DFT results

According to r2SCAN+rVV10, tetragonal (P42/nmc) HfO2 with La on 12.5% of the cation sites and F on 6.25% of the anion sites (stress-free, one quasi-random Hf28La4O60F4 cell) (remark: this method missed its lab check; the tetragonal cell is distorted, and is tetragonal only on average) has a mean static permittivity (at fixed strain) of 27.0, a lowest principal static permittivity (at fixed strain) of 24.7, a middle principal static permittivity (at fixed strain) of 26.7 and a highest principal static permittivity (at fixed strain) of 29.5. According to transition-state theory on r2SCAN+rVV10, the reaction Mg-O + HF → Mg-F + H-O of one molecule with one Mg-O bond in MgAl₂O₄ with an amorphous structure (at one 2.01 Å bond picked for a low transition state, with the attacked Mg bonded to 5 O, and the leaving O to 2 Al and 1 Mg at angles of 98° and 151° to the bond) (remark: not checked against measurements; a learned potential made the glass; other bonds change too; includes the molecule's move from another atom, where it may react more easily; the attacked bond doesn't fully break; no tunnelling or back reaction) has a log10 of the prefactor in s⁻¹ (including the zero-point term, 25 °C) of 12.6, a log10 of the prefactor in s⁻¹ (including the zero-point term, 400 °C) of 12.6 and a log10 of the prefactor in s⁻¹ (including the zero-point term, 900 °C) of 12.6. According to RPBE//rev-vdW-DF2, Al(C₂H₅)₃ on Al-terminated RuAl(100) with 5.6 Cl atoms per nm² preadsorbed (1.07 nm² cell) (remark: the same calculation in rev-vdW-DF2 missed its lab check on clean surfaces; the search may have missed a lower arrangement of the layer; it binds differently on the clean surface) has a change in adsorption energy from the clean surface (positive if weaker) of 0.18 eV. According to PBEsol on rescaled r2SCAN geometries, an added nitrogen atom in amorphous W₄N (in one cell, at the most stable site, with nearby atoms W 2.03, W 2.03, W 2.04, W 2.23, W 2.31 Å away, without zero-point energy) (remark: not checked against measurements; the glass itself settled at a site, which makes this unsure; a learned potential made the glass) has a solution energy at the most stable site (per atom, from N2 gas) of -1.32 eV. According to r2SCAN meta-GGA, Cl_i in a-Ga-Zn-O (Ga:Zn = 1:1) (at a site where it rests at charge -1 as a chloride ion, with Cl bonded to Zn at 2.39 Å, Zn at 2.41 Å, Fermi level at the conduction band minimum, against ½Cl2) (remark: a learned potential made the glass; not checked against measurements; one site in one model) has a formation energy (charge -1) of -1.75 eV. At the PBEsol on HSE06 geometries level, Be on Al's site next to Ge on Al's site in wurtzite AlN [P63mc] (charge -1, spin 1/2, about Cs symmetry, nucleus: Al with 4 N at 1.89 to 1.90 Å, 5.19 Å from the atom with the most spin, mean of 2 alike) (remark: this charge is never the stable one) shows a quadrupole coupling eQVzz/h of ²⁷Al of 1.76 MHz and a net spin on the atom (in its Voronoi cell) of 0.005 electrons. At the harmonic transition-state theory on r2SCAN+rVV10//rev-vdW-DF2 level, the reaction HCOOH* → COOH* + H* on Ir(111) precovered with 1.2 (EtCp) per nm² (1.61 nm² cell) (remark: the same calculation in rev-vdW-DF2 missed its lab check on clean surfaces' barriers) shows a log10 of the forward rate constant in s⁻¹ (200 °C) of 6.0, a log10 of the forward rate constant in s⁻¹ (300 °C) of 7.0, a log10 of the forward rate constant in s⁻¹ (400 °C) of 7.7 and a log10 of the backward rate constant in s⁻¹ (300 °C, per site at unit coverages) of -1.1. At the r2SCAN+rVV10 level, a V_O–Cl complex near the a-HfO₂/1L-WSe₂ interface (2.0 Å into the amorphous HfO2 from interface 1) (remark: one site in one model; not checked against measurements) shows a binding energy (positive if bound) relative to a free Cl atom (charge +1 before and after) of 5.69 eV.